DFT results

With r2SCAN meta-GGA, we obtain for SnPdTh (No. 216) a mass density of 9.74 g/cm^3, a signed distance to the hull of all other phases (positive above) of -117 meV/atom and a cohesive energy (E_coh) of 5.37 eV/atom.
With DFT (PBEsol), we obtain for Ni2Cu14Te15 (No. 6) a mass density of 7.22 g/cm^3, a signed distance to the hull of all other phases (positive above) of 102 meV/atom and a N(E_F) of 0.57 per eV per atom.
With r2SCAN meta-GGA, we obtain for Ti2Mo3Al (P-3m1) a mass density of 7.34 g/cm^3, a cohesive energy (E_coh) of 4.99 eV/atom and a N(E_F) of 1.425 per eV per atom.
With r2SCAN meta-GGA, we obtain for Ag5Sr3S6 (No. 157) a mass density of 5.03 g/cm^3, a signed distance to the hull of all other phases (positive above) of 58 meV/atom, a cohesive energy (E_coh) of 3.74 eV/atom and a N(E_F) of 0.47 per eV per atom.
Calculations on AuBO3 (No. 11) with r2SCAN+rVV10 yield a mass density of 7.22 g/cm^3, a signed distance to the hull of all other phases (positive above) of 140 meV/atom and a cohesive energy (E_coh) of 4.97 eV/atom.
Calculations on NiCaSr (No. 63) with r2SCAN meta-GGA yield a mass density of 3.23 g/cm^3, a cohesive energy (E_coh) of 2.87 eV/atom and a N(E_F) of 0.633 per eV per atom.
Calculations on MoTaCsSe2S2 (No. 25) with r2SCAN+rVV10 yield a mass density of 6.09 g/cm^3, a signed distance to the hull of all other phases (positive above) of -17 meV/atom and a cohesive energy (E_coh) of 5.01 eV/atom.
With r2SCAN meta-GGA, we obtain for W3Nb (No. 63) a mass density of 16.38 g/cm^3, a signed distance to the hull of all other phases (positive above) of 10 meV/atom, a cohesive energy (E_coh) of 7.64 eV/atom and a N(E_F) of 0.36 per eV per atom.